DFT results

Q: What does r2SCAN meta-GGA give for NbHfSrBaO6 (F-43m, cubic)?
A: The cell length a is 8.217 Å.